Simulation summary

- In₂B₃N₅ (I4̄m2, tetragonal): PET-OMat-S+D3(BJ) (machine-learned potential) (remark: doubtful: the cell is unstable against strain in DFT) single-crystal elastic constant C11 453.6 GPa, single-crystal elastic constant C12 63.02 GPa, single-crystal elastic constant C13 152.6 GPa, single-crystal elastic constant C33 457.3 GPa, single-crystal elastic constant C44 -12.50 GPa
- MgAl₂Se₄ (I422, tetragonal): PET-OMat-S+D3(BJ) (machine-learned potential) single-crystal elastic constant C11 -21.39 GPa, single-crystal elastic constant C12 109.8 GPa, single-crystal elastic constant C13 20.75 GPa, single-crystal elastic constant C33 132.0 GPa, single-crystal elastic constant C44 19.34 GPa
- LaInS₂ (R3̄m, rhombohedral): PET-MAD-S 1.6 (machine-learned potential) single-crystal elastic constant C11 50.87 GPa, single-crystal elastic constant C12 12.31 GPa, single-crystal elastic constant C13 19.92 GPa, single-crystal elastic constant C33 116.8 GPa, single-crystal elastic constant C44 -6.18 GPa
- WPtNi₂ (I4̄m2, tetragonal): EAM (force field) single-crystal elastic constant C11 132.5 GPa, single-crystal elastic constant C12 249.8 GPa, single-crystal elastic constant C13 185.1 GPa, single-crystal elastic constant C33 296.8 GPa, single-crystal elastic constant C44 76.53 GPa